Computed values

| Crystal | Space group | System | Functional | Remark | Highest optical phonon frequency at Γ [cm-1] |
|---|---|---|---|---|---|
| Hg2SnGeP4 | I-4 | on the lattice of Hg2SnSiP4 | PET-OMat-S (machine-learned potential) | without LO-TO splitting | 361 |